Computed values

GGA-PBEsol predicts that C on B's site in zinc-blende BP (F-43m) (charge +1) has a distance from C to P (the 4 nearest P) of 1.92 Å and a stretching force constant between C and P (the 4 nearest P) of 6.8 eV/Å².